We ran r²SCAN-D4//ωB97X-D3(BJ) on the gas-phase dissociative ionization e⁻ + Ni(CO)2(PMe3) → Ni(CO)(PMe3)⁺ + CO + 2 e⁻ (remark: not checked against measurements; the double hybrid and the other functionals disagree) and found that its thermodynamic threshold (T = 0 K) is 8.57 eV.